At the DFT-PBEsol level, a neutral vacancy on the C sublattice (V_C) (next to 3 Si and 1 Ti) in TiSiC2 (P3m1) (periodic cell with 36 atoms) (remark: doubtful: the moment doesn't fit the electron count, so bands are partly filled on this k-mesh) shows a cell spin magnetic moment of 1.213 μ_B and a largest local spin magnetic moment μ_spin of 0.258 μ_B.

At the DFT (LDA) level, Cl substituting for O (site 1 of 4) in Mg6CdO7 (R-3m) (4.76% Cl) (remark: doubtful) shows a cell spin magnetic moment of 0.000 μ_B and a largest local spin magnetic moment μ_spin of 0.000 μ_B.

At the DFT (LDA) level, a neutral Ge vacancy (next to 3 Si and 1 Sn) in Sn4Ge3Si5 (Cm) (36-atom cell) (remark: doubtful) shows a cell spin magnetic moment of 0.000 μ_B.

According to DFT-PBE, Pt substituting for Ni in NiCu (P-6m2) (1 in 18) has a cell spin magnetic moment of 1.437 μ_B and a largest local spin magnetic moment μ_spin of 0.167 μ_B.